Computed values

4H-carborundum, F dopant on a C site next to a Be dopant on a Si site (F_C–Be_Si), 4H polytype, charge 0, spin 1/2, on the hexagonal site of Si and the quasi-cubic site of C, about C1 symmetry, nucleus: C with 4 Si at 1.88 to 1.89 Å, 4.6 Å from the atom with the most spin | r2SCAN on HSE06 geometries (remark: this charge is never the stable one; in a test radical the isotropic part was over 25% off the all-electron value) | isotropic ¹³C hyperfine coupling constant 18.7 MHz | dipolar ¹³C hyperfine coupling constant T (A∥ = a_iso + 2T) 1.37 MHz